First-principles data

FrTl2Cl3 (francium thallium chloride) in I4/mmm, No. 139 by N12-SX => calculated smallest direct gap 4.191 eV, hole conductivity effective mass (directional harmonic mean) 0.839 m0
Mg-Ag-Sn compound MgAg8Sn2 in C2/m, No. 12, (100) slab, 14.6-Å-thick slab by PBEsol => surface formation energy 0.80 J/m²
zinc-blende CdS in F-43m, Fe substituting for Cd, 1 in 16 by r2SCAN => a-axis lattice constant 5.851 Å, average nearest-neighbor distance at the 4-coordinate dopant site 2.353 Å, atomic volume change ΔΩ/Ω0 -1.620 %
Sc2WBiO8 (scandium tungsten bismuth oxide) in Cmmm, No. 65, (010) slab, 6.9-Å-thick slab by WC (remark: doubtful: it includes the strain energy of another functional's geometry) => surface formation energy 0.51 J/m²
ordered Sn0.8Ge0.2S0.8Se1.2 in Cm, No. 8, 2D form, number of layers: 1 by LDA (remark: doubtful: it includes the strain energy of another functional's geometry) => E_form -0.29 eV per atom
AlB7P6As2 in P3m1, neutral B interstitial, 48-atom cell by HSE06 => DOS within ~0.4 eV of EF 0.083 states/eV per atom
Mg2InCr3S8 (magnesium indium chromium sulfide) in R-3m, No. 166, silver atom occupying a magnesium lattice site (Ag_Mg), site fraction 1/4 by SCAN+rVV10 (remark: not the ground state) => net spin magnetization integrated over the cell 17 μ_B, max. atomic spin moment ms 2.975 μ_B
Fe-Co-Pd-Ni compound Fe2CoPdNi2 in C2/m, No. 12, (100) slab, 11.3-Å-thick slab by PBEsol => surface formation energy 2.37 J/m²
Ca2AgIn in Pmma, (100) surface, 10.5 Å film by MS1 (remark: doubtful) => DOS within ~0.2 eV of EF 0.682 states/eV per atom
InAlSe3 (indium aluminum selenide) in R3m, No. 160 by PET-OMAD-S+D3(BJ) (machine-learned potential) (remark: without LO-TO splitting) => ω_max(Γ) 416 cm^-1
In2AlN2P in Imm2 by r²SCAN-L => DOS within ~0.2 eV of EF 0.136 states/eV per atom
Y-Rh-Cu compound Y2Rh3Cu in R-3m, No. 166, nickel atom occupying a copper lattice site (Ni_Cu), site fraction 1/4 by MACE-MPA-0 (machine-learned potential) => substitutional energy -0.30 eV
Pb2CdS3 (lead cadmium sulfide) in P-3m1, No. 164, tellurium atom occupying a sulfur lattice site (Te_S) (next to 3 Cd and 3 Pb), site fraction 1/27 by HSE06 => calculated maximum bandgap in the neighbourhood of the Fermi energy 1.336 eV, calculated energy gap between occupied and unoccupied states 1.336 eV
ThOI2 in R3m, No. 160 by r²SCAN+D3(BJ)-ATM => effective mass of electrons 0.69 m0
GeO2 in Pnma, (001) surface, 12.2 Å film by CHGNet 0.3.0 (machine-learned potential) => surface formation energy 0.79 J/m²
Au-Ag-In compound Au5Ag2In3 in C2/c, No. 15, (001) slab, 7.7-Å-thick slab by HISS => calculated energy gap 0.00 eV
Ti-Pt compound TiPt7 in I4/mmm, No. 139 by MACE-MPA-0 (machine-learned potential) (remark: without LO-TO splitting) => ω_max(Γ) 211 cm^-1
ordered CdS0.8Se0.2 in R-3m, No. 166, neutral sulfur vacancy defect (v_S) (site 1 of 2), 30-site supercell by r2SCAN => mean outward displacement of first-shell atoms from the defect site 0.073 Å, largest host-atom relaxation distance 0.074 Å
Pb3S2Br2, (001) film, about 8 Å thick (on the ordered crystal's own axes), with I for the outermost Br by r2SCAN => electron affinity 3.48 eV
In2HfSiO7 in Cm, Pb substituting for In, 1 in 6 by r2SCAN => substitutional energy 2.39 eV
Ca-Au-Ga compound Ca2AuGa in Amm2, No. 38, (010) slab, 4.1-Å-thick slab by HISS => electron work function 2.44 eV
MgLa3Pt2AuIn2 in Amm2, No. 38, mercury atom occupying an indium lattice site (Hg_In), site fraction 1/8 by rMS-RPBEl (remark: doubtful: it includes the strain energy of another functional's geometry) => substitutional energy 0.15 eV
Co3Si3Ge in Cm, No. 8 by r2SCAN => DOS within ~0.4 eV of EF 0.702 states/eV per atom
Ca-Rh-Ga compound CaRhGa3 in I4mm, No. 107, (100) slab, 8.4-Å-thick slab by r2SCAN => avg. NN distance rNN 2.574 Å, film thickness (nucleus to nucleus) 7.284 Å, minimum nearest-neighbour distance 2.360 Å
PbFCl-type CaFCl, neutral fluorine vacancy defect (v_F), 24-atom supercell at +1.2% (001) epitaxial strain by r²SCAN+rVV10 => net spin magnetization integrated over the cell 1 μ_B, max. atomic spin moment ms 0.042 μ_B
In5AlSb6 (indium aluminum antimonide) in P3m1, No. 156 by r²SCAN+rVV10 => calculated maximum bandgap in the neighbourhood of the Fermi energy 0.350 eV, calculated energy gap between occupied and unoccupied states 0.350 eV
Cu2ZnI4 (copper zinc iodide) in I-42m, No. 121 by MS-PBEl => effective mass of electrons 0.26 m0
Sr-Ca-Zn compound SrCa2Zn2 in I4/mmm, No. 139, (100) slab, 4.9-Å-thick slab by TM => calculated energy gap 0.00 eV
ε-dititanium nitride by HSE06 => DOS within ~0.4 eV of EF 0.338 states/eV per atom
V4AuCuC2 (vanadium gold copper carbide) in P-6m2, No. 187, neutral vanadium vacancy defect (Va_V) (site 2 of 2), 32-site supercell by PBEsol => DOS within ~0.4 eV of EF 0.733 states/eV per atom
Cu2CdSiS3Te in Cm, No. 8, phosphorus atom occupying a sulfur lattice site (P_S) (site 1 of 2), site fraction 1/12 by HSE06 => calculated maximum bandgap in the neighbourhood of the Fermi energy 1.277 eV, calculated energy gap between occupied and unoccupied states 0.000 eV
VNbO4 (vanadium niobium oxide) in Cmm2, No. 35, (100) slab, 9.9-Å-thick slab by r2SCAN (remark: doubtful: the cell isn't fully relaxed) => magnetic moment per atom 0.33 μB/atom